First-principles data

Within r2SCAN shifted to the HSE06 gap, AsO2 (space group C2/c) is found to have a refractive index at long wavelengths of 2.18, an electronic permittivity of 4.77, a refractive index at 589 nm of 2.25, a birefringence at long wavelengths of 0.173, a birefringence at 589 nm of 0.193 and a Abbe number of 25. Within r2SCAN+U shifted to the HSE06 gap, rhombohedral CoCaNa$_2$Cl$_6$ (space group R3) is found to have a refractive index at long wavelengths of 1.68, an electronic permittivity of 2.82, a refractive index at 589 nm of 1.70, a birefringence at long wavelengths of 0.001, a birefringence at 589 nm of 0.001 and a Abbe number of 41. orthorhombic CrFr$_2$Se$_2$ (space group Ibam) was studied in r2SCAN+rVV10 shifted to the HSE06 gap, where its refractive index at long wavelengths equals 2.09, its electronic permittivity equals 4.36, its refractive index at 589 nm equals 2.29, its birefringence at long wavelengths equals 0.116, its birefringence at 589 nm equals 0.147 and its onset of direct absorption at 1 per μm equals 2.20 eV. Within r2SCAN shifted to the HSE06 gap + SOC, trigonal BiCsGeI$_6$ (space group P312) is found to have a refractive index at long wavelengths of 2.33, an electronic permittivity of 5.42, a refractive index at 589 nm of 2.75, a birefringence at long wavelengths of 0.089, a birefringence at 589 nm of 0.297 and an onset of direct absorption at 1 per μm of 2.21 eV.